| compound | case | functional | remark | result |
|---|---|---|---|---|
| Ru(0001) with one hcp-bound O atom per four top-layer Ru atoms (2×2 periodicity) | P atom (bonded to 3 H, and to Ru of the surface) of intact adsorbed PH3, surface coverage 0.99 nm⁻² | PBEsol ΔSCF on r2SCAN+rVV10 geometries | its lab check passed, but had no case like this; at best metastable, as a reacted form is lower | P 2p3/2 XPS peak position on a Fermi-referenced binding-energy scale calibrated with one measured line 130.43 eV |
| amorphous Al2O3 with 7.2 OH per nm² | P atom (in Cl2P; bonded to 2 Cl, and to O of the surface) of reacted PCl3 (split into Cl2P (on O) and HCl (with H from the slab, with no bond to the surface)), coverage 0.90 per nm² | HSE06 ΔSCF on r2SCAN+rVV10 geometries | its lab check passed, but had no case like this; one small patch, and a learned potential made the glass; the surface is metastable, as it has a lower form; other products may be lower | phosphorus 2p3/2 ionisation energy referred to the adsorbate-free surface's vacuum level after calibration against a single measured line 138.21 eV |
| pristine InP (110) facet | surface P atom (bonded to In, and to 3 O of the adsorbate; 1.9 Å below the adsorbate-free surface's top heavy atom) beside reacted O3 (split into 3 × O (on In and P)), surface coverage 0.68 nm⁻² | PBEsol ΔSCF on r2SCAN+rVV10 geometries | its lab check passed, but had no case like this; other products may be lower | phosphorus 2p3/2 ionisation energy referred to the adsorbate-free surface's vacuum level after calibration against a single measured line 136.59 eV; EB(P 2p3/2) − EB(substrate P 2p3/2) 3.09 eV |
| bare Pnma-NiSi(010) (shortest cell edge along b) | P atom (in PH2; bonded to 2 H, and to 2 Si of the surface) of reacted PH3 (split into PH2 (on Si) and H (on Si)), surface coverage 0.89 nm⁻² | PBEsol ΔSCF on r2SCAN+rVV10 geometries | its lab check passed, but had no case like this; the thin slab distorts; the surface is metastable, as it has a lower form; other products may be lower | P 2p3/2 XPS peak position on a Fermi-referenced binding-energy scale calibrated with one measured line 130.28 eV |
| bare Al(111) slab | P atom (bonded to 3 H, and to Al of the surface) of intact adsorbed PH3, surface coverage 0.91 nm⁻² | r2SCAN ΔSCF on r2SCAN+rVV10 geometries | its lab check passed, but had no case like this | P 2p3/2 XPS peak position on a Fermi-referenced binding-energy scale calibrated with one measured line 131.39 eV |
| α-cristobalite SiO₂(101) surface with 4.9 single silanol groups per nm² | P atom (in F4P; bonded to 4 F, and to O of the surface) of reacted PF5 (split into F4HOP (with OH from the slab, with no bond to the surface) and F (on Si)), surface coverage 0.61 nm⁻² | HSE06 ΔSCF on r2SCAN+rVV10 geometries | its lab check passed, but had no case like this; other products may be lower | phosphorus 2p3/2 ionisation energy referred to the adsorbate-free surface's vacuum level after calibration against a single measured line 142.68 eV |